Computed values

tetragonal In₅CoLa (space group P4/mmm), Sr incorporated on the La sublattice (Sr(La)), 1 out of 4; PET-OMAD-S (machine-learned potential); substitution energy: 0.68 eV
cubic Ir₇Ti (space group Fm3̄m), Au incorporated on the Ir sublattice (Au(Ir)) (next to 10 Ir and 2 Ti), 1 out of 28; PBEsol; substitution energy: 1.14 eV
trigonal GeSi₅C₅Sn (space group P3), N incorporated on the C sublattice (N(C)) (site 2 of 3), 1 out of 30; MACE-MPA-0 (machine-learned potential); substitution energy: -0.73 eV
TiPd2 (space group I4/mmm), Pb substituting for Pd, 1 in 18; r2SCAN; substitution energy: 0.54 eV
hexagonal In₂FeHf₆ (space group P6̄2m), Zn incorporated on the In sublattice (Zn(In)), 1 out of 6; PBEsol (remark: doubtful); substitution energy: 0.36 eV
rhombohedral Sb (space group R3̄m), substitutional Al (Al(Sb)), 1 out of 32; LDA; substitution energy: 0.31 eV
tetragonal GaRh₂Mn (space group P4/mmm), In incorporated on the Ga sublattice (In(Ga)), 1 out of 8; r2SCAN; substitution energy: 0.74 eV
Zr3C2O (space group C2/m), N substituting for O, 1 in 6; SevenNet-0 (machine-learned potential); substitution energy: 1.76 eV
CaRu2P2 (space group I4/mmm), K substituting for Ca, 1 in 5; TM (remark: doubtful: it includes the strain energy of another functional's geometry); substitution energy: 2.23 eV
orthorhombic Sn₄TiPd₃La₂ (space group C222), In incorporated on the Sn sublattice (In(Sn)) (site 2 of 3), 1 out of 12; r2SCAN; substitution energy: 0.02 eV
Mg4Zn3 (space group P6/mmm), Cd substituting for Mg (14-fold site), 1 in 24; HSE06 (remark: doubtful: it includes the strain energy of another functional's geometry); substitution energy: 0.03 eV
trigonal ordered Hf₀.₂₅Zr₀.₅Ti₀.₂₅Se₂ (space group P3m1), In incorporated on the Zr sublattice (In(Zr)) (site 1 of 2), 1 out of 8; optB86b-vdW (remark: doubtful: it includes the strain energy of another functional's geometry); substitution energy: 3.73 eV
orthorhombic Ta₃B₄ (space group Immm), Y incorporated on the Ta sublattice (Y(Ta)) (7-fold site), 1 out of 15; r2SCAN; substitution energy: 1.80 eV
cubic PtTi₃ (space group Pm3̄n), Bi incorporated on the Ti sublattice (Bi(Ti)), 1 out of 24; HSE06 (remark: doubtful: it includes the strain energy of another functional's geometry); substitution energy: 0.87 eV
Pt8Au (space group I4/mmm), Ga substituting for Pt (next to 1 Au and 11 Pt), 1 in 24; r2SCAN; substitution energy: -1.76 eV
hexagonal AlTi₃N₂ (space group P6₃/mmc), Mn incorporated on the Ti sublattice (Mn(Ti)) (6-fold site), 1 out of 24; r2SCAN+rVV10; substitution energy: 3.17 eV
In2S3 (space group R-3c), Br substituting for S, 1 in 18; r2SCAN+D3(BJ); substitution energy: 0.53 eV
tetragonal CuZrGe₂ (space group P4/nmm), Ni incorporated on the Cu sublattice (Ni(Cu)), 1 out of 8; SevenNet-0 (machine-learned potential); substitution energy: -0.57 eV
cubic Ti₃MgC (space group Pm3̄m), In incorporated on the Mg sublattice (In(Mg)), 1 out of 8; r2SCAN+SOC (remark: doubtful: it includes the strain energy of another functional's geometry); substitution energy: -1.47 eV
super-Cmcm InSb, Y incorporated on the In sublattice (Y(In)) (site 1 of 2), 1 out of 12; MACE-MPA-0 (machine-learned potential); substitution energy: -1.73 eV
tetragonal In₅RhSc (space group P4/mmm), Y incorporated on the Sc sublattice (Y(Sc)), 1 out of 4; PET-OMAD-S (machine-learned potential); substitution energy: -0.49 eV
Ba2ZrFeO6 (space group Fm-3m), Rb substituting for Ba, 1 in 6; r2SCAN (remark: doubtful: it includes the strain energy of another functional's geometry); substitution energy: 4.09 eV
Ru2Si (space group Pnma), Mn substituting for Si, 1 in 8; r2SCAN; substitution energy: 1.68 eV
tetragonal RhIrY₂ (space group P4/mmm), Pt incorporated on the Rh sublattice (Pt(Rh)), 1 out of 8; PET-OMat-S (machine-learned potential); substitution energy: -0.67 eV